Computed values

formula	space group	system	method	remark	result
D022 Pd3In	-	Au_In, 1 of 8 replaced	HSE	-	density of states within about 0.4 eV of the Fermi energy 0.364 states/eV per atom
silver aluminium sulfide(010) surface	Pna2_1, no. 33	3.9 Å thin film	PET-MAD-S 1.6 (machine-learned potential)	-	specific surface energy 0.46 J m⁻²
CaLa4Zn5	P4/mmm	-	GGA-PBEsol	-	average volume per atom 24.9 A^3/atom
Sn12GaGe17C6	Cm, no. 8	-	HSE	-	density of states within about 0.4 eV of the Fermi energy 0.068 states/eV per atom
TaIrCo4	F-43m, no. 216	neutral V_Ta, 24-atom host supercell	GGA-PBEsol	-	density of states within about 0.4 eV of the Fermi energy 1.289 states/eV per atom; spin polarisation of the electronic states near the Fermi level -52.21 %; total magnetization of the cell 24.59 μ_B; highest spin moment of any atom 1.550 μ_B
Mo2Co2Ni3Si8	R3m	-	optB88-vdW	-	density of states within about 0.4 eV of the Fermi energy 0.458 states/eV per atom
KScSe2	-	(11-20) film, about 14 Å thick (on the ordered crystal's own axes), with Cs for the outermost K	TASK	-	ionization energy 3.60 eV
In4SiGeO2	C2, no. 5	-	HSE	-	theoretical energy gap 0.00 eV
Sn3GeSi6	R3m, no. 160	-	DFT-LDA	-	theoretical ε(lowest unoccupied) − ε(highest occupied) 0.000 eV
CaY2Au3	P4/mmm, no. 123	-	optB88-vdW	-	density of states within about 0.2 eV of the Fermi energy 0.684 states/eV per atom
AgInBi	F-43m, no. 216	neutral Ag_In, relative to the pure elements, supercell of 24 atoms	r2SCAN+D3(BJ)-ATM+SOC	doubtful	E_form 0.24 eV
RaCdSbF	P4/nmm, no. 129	neutral Sb_Cd, relative to the pure elements, supercell of 32 atoms	HSE	doubtful: it includes the strain energy of another functional's geometry	E_form 2.23 eV